First-principles data

- TiSn3Se8 (space group P2/m): r2SCAN+D3(BJ) electronic density of states near the Fermi level (within about 0.4 eV) 0.249 states/eV per atom
- HfInZnZr (space group I4/mmm): rev-vdW-DF2 electronic density of states near the Fermi level (within about 0.4 eV) 0.802 states/eV per atom, energy of mixing ΔE_mix (reference states: Zr2ZnIn and Hf2ZnIn, both in space group P4/mmm) -4.152 meV per atom
- OS8W3 (space group Cmmm): r²SCAN electronic density of states near the Fermi level (within about 0.4 eV) 0.474 states/eV per atom
- Y2Rh3Ge (space group R-3m): r²SCAN electronic density of states near the Fermi level (within about 0.4 eV) 0.501 states/eV per atom
- AlGa6P3Sb4 (space group R3m), with the lattice vectors of Ga6AlP3As4: GGA-PBEsol electronic density of states near the Fermi level (within about 0.4 eV) 0.075 states/eV per atom
- Hf2Mg (space group C2/m): mBEEF electronic density of states near the Fermi level (within about 0.4 eV) 0.601 states/eV per atom
- BaGd2O3 (space group C2/m): HSE electronic density of states near the Fermi level (within about 0.4 eV) 0.292 states/eV per atom, maximum spin magnetic moment on a single atom 7.012 Bohr magnetons
- Ca2GaPt2 (space group C2/m): r2SCAN+SOC electronic density of states near the Fermi level (within about 0.4 eV) 0.398 states/eV per atom
- CoSiZr (space group P4/nmm): OFR2 electronic density of states near the Fermi level (within about 0.4 eV) 0.701 states/eV per atom
- AlB2-type calcium disilicide: HSE electronic density of states near the Fermi level (within about 0.4 eV) 0.421 states/eV per atom
- AgAl4Co4Cu (space group Pm): GGA-PBEsol electronic density of states near the Fermi level (within about 0.4 eV) 0.844 states/eV per atom, spin polarisation in the vicinity of the Fermi level -31.18 %, Voigt–Reuss–Hill shear modulus 53.13 GPa, Young's modulus (Voigt–Reuss–Hill average) 142.2 GPa, Γ-point frequency of the computational cell's topmost phonon branch 418.2 1/cm, maximum spin magnetic moment on a single atom 1.029 Bohr magnetons
- Lu8Si5C (space group I-4): GGA-PBEsol electronic density of states near the Fermi level (within about 0.4 eV) 0.384 states/eV per atom
- AgSn4 (space group Ccce): r2SCAN+SOC electronic density of states near the Fermi level (within about 0.4 eV) 0.438 states/eV per atom
- LaEu3Fe4C4 (space group I4mm): r²SCAN electronic density of states near the Fermi level (within about 0.4 eV) 1.368 states/eV per atom, spin polarisation in the vicinity of the Fermi level 35.61 %, maximum spin magnetic moment on a single atom 6.908 Bohr magnetons
- CoLu6Ni4Rh (space group I4/mmm): GGA-PBEsol electronic density of states near the Fermi level (within about 0.4 eV) 0.619 states/eV per atom, spin polarisation in the vicinity of the Fermi level 0.98 %, Voigt–Reuss–Hill shear modulus 45.46 GPa, Young's modulus (Voigt–Reuss–Hill average) 120.0 GPa, Γ-point frequency of the computational cell's topmost phonon branch 157.3 1/cm, maximum spin magnetic moment on a single atom 0.412 Bohr magnetons
- Au3BiSb2Sn6 (space group C2/m), +1.5% axial strain along [001] at fixed cross-section: HSE electronic density of states near the Fermi level (within about 0.4 eV) 0.403 states/eV per atom, strain-induced change in total energy 1.641 meV per atom, uniaxial stress (tension positive) 1.205 GPa